Computed values

Within PBEsol on HSE06 geometries, an As dangling bond (backed by one Al, one Ga and one In) with added OH (charge -1; spin moment 1 μB; 0.1 Å into the In0.5Ga0.5As from the interface; nearest its centre are H at 1.2 Å, O at 1.3 Å and Al at 1.7 Å) in a stack of Al₂O₃ on In₀.₅Ga₀.₅As(001) (As-term.) (remark: atoms' shifts narrowly missed their lab check; one small model of the interface; the alloy is an ordered stand-in; the passivant doesn't stay bonded at the defect; the defect has rebonded away from its first site) is found to have an initial-state In 3d binding energy shift due to the defect, for a single atom 3.9 Å from the defect centre of -0.20 eV, an initial-state Al 2p binding energy shift due to the defect, for a single atom 4.0 Å from the defect centre of -0.34 eV, a defect-induced O 1s core-level binding energy shift (initial-state approximation, single atom at 4.0 Å from the defect centre, lower-valued of 2 groups there) of -0.37 eV, a defect-induced initial-state O 1s binding-energy shift for one atom 4.0 Å from the defect center (higher-valued of 2 site types at that distance) of -0.03 eV, an initial-state As 3d binding energy shift due to the defect, for a single atom 4.1 Å from the defect centre of 0.02 eV and an initial-state O 1s binding energy shift due to the defect, for a single atom 4.6 Å from the defect centre of -0.51 eV.